orthorhombic Pt2GaB2 [Cmmm]
functional: r²SCAN
ΔH_f: -0.1 eV atom⁻¹